Computed values

crystal, symmetry, case, theory, computed lowest direct band-gap energy E_dir [eV], measured
zinc-blende AlP, F-43m, "(110) surface, 17.4 Å film", PBE, 1.574, bulk AlP (F-43m): smallest direct gap = 3.62 eV